Computed values

## Al4 As4 Cd1 S1 (Cm)
DFT (r2SCAN) results
density ρ: 3.94 g/cc
formation energy with respect to competing phases: 57 meV/atom
E<sub>coh</sub> per atom: 3.61 eV/atom

## In3 Mg1 Sc5 (0001) surface (P6<sub>3</sub>/mcm)
DFT-PBEsol results
surface energy per unit area: 1.3 J m-2

## As1 Cd2 Ge2 P3 (C2)
AMSET without the carriers' screening of phonons (r²SCAN's bands fitted to HSE06's, with spin-orbit coupling) results
fraction of hole scattering due to polar phonons in the pure crystal at 600 K: 93 %
thermoelectric power factor (PF) anisotropy ratio, best/worst axis, with hole doping optimized for the best axis (AMSET, T = 600 K): 1.2
maximum p-type power factor along the best axis at 600 K from AMSET: 31.4 μW/(cm K²)
AMSET electrical conductivity at 600 K for a hole concentration of 10¹⁹ cm⁻³: 125 S/cm
μ<sub>p</sub> from AMSET at 600 K and 10¹⁹ holes/cm³: 78 cm2/V·s

## Fe1 Ge2 Mn3 (Amm2)
DFT (r2SCAN) results
E<sub>f</sub>: -0.1 eV/atom